First-principles data

amorphous InGaZnO4 (cooled at 270 K/ps), Ga atom (neighbours O at 1.85, 1.87 and 1.93 Å; H at 1.57 Å; nearest metal Zn at 3.00 Å; 1.57 Å from the defect) at an O vacancy holding one H (charge -1; as H on metal; the missing O was bonded to 2 In, 1 Ga and 1 Zn; nearest metals In at 1.9 Å, Ga at 1.9 Å, Zn at 2.0 Å, In at 2.7 Å and Ga at 3.6 Å) | r2SCAN ΔSCF (remark: not checked against measurements; a learned potential made the glass; it may ionize in a larger cell; metals trap two of the electrons, and in HSE06 such forms are almost never as stable as charge +1; without the cell's charged background, about 0.2 eV higher per unit of positive charge) | Ga 2p XPS binding energy shift vs. the mean over Ga atoms in the defect-free film: 0.07 eV